First-principles data

tetragonal CaLa₂SbN (P4/mmm)
functional: DFT-r2SCAN
lattice constant a: 5.065 angstrom
cell parameter along the c axis: 4.912 angstrom

monoclinic Al₃InGa₂Te₆ (Cm)
functional: PET-OMat-S (machine-learned potential)
volume per atom: 26.8 Å^3/atom